First-principles data

formula, case, theory, result
"reaction intermediate of NiCl2 + In(CH3)3 → Ni(CH3)Cl + In(CH3)2Cl (ligand exchange, gas phase)", "spin triplet, original bonds retained alongside the new ones", ωB97X-D3(BJ), length of the Ni–Cl bond that is cleaved in the reaction 2.24 Å; Mayer bond order of the Ni–Cl bond broken in the reaction 0.71; length of the In–C bond that is cleaved in the reaction 2.50 Å; Mayer bond order of the In–C bond broken in the reaction 0.30; Ni–C distance (bond formed in the reaction) 2.03 Å; Mayer bond order (MBO) of the Ni–C bond created during the reaction 0.79
the reactant complex of the gas-phase protolysis NiClI + HI → NiI2 + HCl, triplet, ωB97X-D3(BJ), length of the Ni–Cl bond that is cleaved in the reaction 2.12 Å; Mayer bond order of the Ni–Cl bond broken in the reaction 1.01; length of the H–I bond that is cleaved in the reaction 1.61 Å; Mayer bond order of the H–I bond broken in the reaction 0.96; Ni–I distance (bond formed in the reaction) 2.62 Å; Mayer bond order (MBO) of the Ni–I bond created during the reaction 0.53